Calculated properties

PBEsol run on Au7Al (space group Fm-3m, cubic) finished: lowest zone-center optical phonon frequency (negative if imaginary) = 14.35 cm⁻¹